DFT results

compound  space group  system  theory  result
beta-zirconium monosilicide  Cmcm, orthorhombic  (131) surface  r2SCAN+rVV10  surface energy 2.20 J/m2
hexagonal CsBr₂F  P-6m2, hexagonal  -  r2SCAN meta-GGA  volume 40.4 Å³/atom